Simulation summary

Q: What does r²SCAN give for a Ga atom (bonded to 5 O at 1.89 to 2.00 Å) in amorphous Ga2O3 (pristine, quenched model 1) (remark: such values missed their lab check; a learned potential made the glass)?
A: The NQCC C_Q for Ga-71 is 18.5 MHz and the quadrupolar asymmetry parameter ηQ is 0.20.